First-principles data

crystal & theory & remark & energy of the substitutional Th above the most stable state of Th there [eV] & energy of the pair of substitutional Th and a vacancy on Ir sites above the most stable state of Th there [eV] \\
\hline
Th diffusion along the Σ3 (111)[1-10] symmetric tilt grain boundary in fcc Ir & RPBE & the same calculation in r2SCAN missed its lab check & 0.00 & 0.34 \\